Q: What does PET-MAD-S 1.6 (machine-learned potential) give for Y₂Zr₃Zn₂ in R3m, No. 160?
A: The shear modulus (Hill average) is 31.05 GPa, the Young's modulus (Hill average) is 80.88 GPa, the elastic constant C11 is 126.8 GPa, the elastic constant C12 is 50.57 GPa, the elastic constant C13 is 33.62 GPa and the elastic constant C33 is 125.2 GPa.

Task: estimate the PET-OMAD-S (machine-learned potential) result for TiGaN2 in P4/mmm.
Answer: shear modulus (Hill average) 157.3 GPa, Young's modulus (Hill average) 393.5 GPa, highest zone-centre vibration of the computed cell 627.1 cm⁻¹, Poisson's ratio (Hill average) 0.251, longitudinal speed of sound in a polycrystal 8.602 km/s and transverse speed of sound in a polycrystal 4.962 km/s

Task: estimate the PET-OMat-S+D3(BJ) (machine-learned potential) result for MgTiRhIn in F-43m, No. 216.
Answer: shear modulus (Hill average) 43.74 GPa, Young's modulus (Hill average) 118.0 GPa, elastic constant C11 154.7 GPa, elastic constant C12 117.7 GPa, elastic constant C44 76.89 GPa and Poisson's ratio (Hill average) 0.349

Task: estimate the r²SCAN result for AlGa3N4 in Cm.
Answer: shear modulus (Hill average) 115.5 GPa, Young's modulus (Hill average) 290.9 GPa, highest zone-centre vibration of the computed cell 713.0 cm⁻¹, energy of mixing from AlN and GaN in the P63mc structure 4.721 meV/atom, Poisson's ratio (Hill average) 0.259 and Vickers hardness (empirical estimate) 17.45 GPa

Q: What does PET-OMat-S (machine-learned potential) give for CsCP in R3m, No. 160?
A: The shear modulus (Hill average) is 2.50 GPa, the Young's modulus (Hill average) is 6.65 GPa, the highest zone-centre vibration of the computed cell is 1188 cm⁻¹, the Poisson's ratio (Hill average) is 0.332, the longitudinal speed of sound in a polycrystal is 2.086 km/s and the transverse speed of sound in a polycrystal is 1.046 km/s.

Q: What does MACE-MPA-0 (machine-learned potential) give for AgGaSe₂O₈ in C2/m, No. 12?
A: The shear modulus (Hill average) is 15.03 GPa, the Young's modulus (Hill average) is 40.21 GPa, the Poisson's ratio (Hill average) is 0.338, the longitudinal speed of sound in a polycrystal is 3.797 km/s, the transverse speed of sound in a polycrystal is 1.880 km/s and the elastic Debye temperature is 254.3 K.

Q: What does MACE-MPA-0 (machine-learned potential) give for Nb₄AlC₂As in P-6m2, No. 187?
A: The shear modulus (Hill average) is 90.04 GPa, the Young's modulus (Hill average) is 229.8 GPa, the elastic constant C11 is 279.0 GPa, the elastic constant C12 is 106.5 GPa, the elastic constant C13 is 124.7 GPa and the elastic constant C33 is 269.9 GPa.

Task: estimate the PBEsol result for Hg₅S₂Se₂Te in R3m, No. 160.
Answer: shear modulus (Hill average) 14.11 GPa, Young's modulus (Hill average) 38.76 GPa, elastic constant C11 70.96 GPa, elastic constant C12 44.58 GPa, elastic constant C13 36.55 GPa and elastic constant C33 83.43 GPa

Task: estimate the PET-OMat-S (machine-learned potential) result for CaSnS₂ in P4/mmm, No. 123.
Answer: shear modulus (Hill average) 30.53 GPa, Young's modulus (Hill average) 77.20 GPa, energy relative to the P21/m structure -3.99 meV/atom, Poisson's ratio (Hill average) 0.264, longitudinal speed of sound in a polycrystal 5.006 km/s and transverse speed of sound in a polycrystal 2.833 km/s

Task: estimate the PBEsol result for In₃GaAs₃Bi in R3m, No. 160.
Answer: shear modulus (Hill average) 24.04 GPa, Young's modulus (Hill average) 62.42 GPa, elastic constant C11 88.30 GPa, elastic constant C12 36.88 GPa, elastic constant C13 29.73 GPa and elastic constant C33 94.61 GPa

Q: What does PBEsol+SOC give for BaAl₂S₄ in I422, No. 97?
A: The shear modulus (Hill average) is 21.11 GPa, the Young's modulus (Hill average) is 53.07 GPa, the elastic constant C11 is 58.92 GPa, the elastic constant C12 is 18.74 GPa and the elastic constant C13 is 18.97 GPa.

Task: estimate the PET-OMAD-S (machine-learned potential) result for Cs₄HgP₂ in R-3m, No. 166.
Answer: shear modulus (Hill average) 6.23 GPa, Young's modulus (Hill average) 16.38 GPa, elastic constant C11 23.33 GPa, elastic constant C12 10.36 GPa, elastic constant C13 8.02 GPa and elastic constant C33 34.72 GPa